Simulation summary

LDA predicts that a thin (001)-oriented layer of BiMnSe₂Br (thickness of about 13 Å, with substitution of the outermost Bi by In) has a net magnetic moment of 0.80 μB/atom.
HSE06 gives Sr9YAg4Zn2 [P1] (close pair) a density of states within about 0.4 eV of the Fermi level of 0.698 states/eV per atom.
r²SCAN predicts that a neutral Hf interstitial in trigonal Hf₂Se₃ [No. 163] (supercell of 40 atoms) has a largest shift of a host atom of 0.091 Å.
HSE06 predicts that a neutral O vacancy (3-fold site) in tetragonal PbZr₃O₈ [No. 121] (vs. pure elements, 24 atoms/cell) has a formation energy of 2.06 eV.
r2SCAN+D4 predicts that a (112̄0)-oriented surface of rhombohedral Cd₃Mg₂S₅ [No. 166] (7.5 Å thick) has an ionization energy of 5.38 eV.
HSE06 gives a thin (112̄0)-oriented layer of Sc₂AsSe (thickness ≈ 10 Å, indexed as {110} in the underlying cubic cell) a density of states within about 0.2 eV of the Fermi level of 0.367 states/eV per atom.
rVV10 gives a neutral S vacancy (site 3 of 3) in monoclinic Ge₈S₃Se₄Te [No. 6] (vs. pure elements, 32 atoms/cell) a formation energy of 2.37 eV.
optB86b-vdW predicts that tetragonal YbOBr [No. 129] (remark: 4f levels left out) has a calculated band gap of 4.22 eV.
r2SCAN+SOC predicts that neutral Ti on the Pt site in hexagonal Al₂NiPtTi₂ [No. 187] (supercell of 36 atoms) has a density of states within about 0.4 eV of the Fermi level of 0.730 states/eV per atom.
mBJ predicts that Mn substituting for Cu in delafossite CuInO2 [R-3m] (1 in 7) (remark: doubtful: the moment doesn't fit the electron count, so bands are partly filled on this k-mesh) has a calculated widest gap near the Fermi level of 0.451 eV and a calculated gap between filled and empty levels of 0.000 eV.
HSE06 gives a Se-on-I substitution in monoclinic Cs₅Br₃I₂ [No. 12] (1 of 6 replaced) a lattice constant a of 19.08 Å, a lattice constant b of 5.151 Å, a lattice constant c of 13.69 Å, a mean distance from the doped site to its 7 nearest neighbours of 3.983 Å and a change in volume per atom of -0.897 %.
PET-OMat-S (machine-learned potential) gives monoclinic Au₄Cd₄Ti₅Zr₃ [No. 6] a formation energy of -0.24 eV/atom.
r2SCAN+rVV10 predicts that an Al-on-Hg substitution (site 2 of 2) in tetragonal SnHg₂SiAs₄ [No. 82] (1 of 8 replaced) has a substitution energy of -0.30 eV.
r²SCAN predicts that a (110)-oriented surface of orthorhombic Ce₂Si₇ [No. 65] (22.8 Å thick) has a mean distance to the nearest neighbour of 2.613 Å, a distance between the film's outermost nuclei of 22.23 Å and a shortest distance between two atoms of 2.395 Å.
r²SCAN predicts that an In-on-Hg substitution in tetragonal HgLiFrS₂ [No. 119] (In doping level: 20%) has a lattice constant a of 4.343 Å, a lattice constant c of 14.54 Å, a mean distance from the doped site to its 4 nearest neighbours of 2.477 Å and a change in volume per atom of 2.538 %.
r²SCAN gives a Sn-on-Ga substitution (5-fold site) in orthorhombic Ga₂PtIrLa [No. 67] (1 of 12 replaced) a substitution energy of 0.67 eV.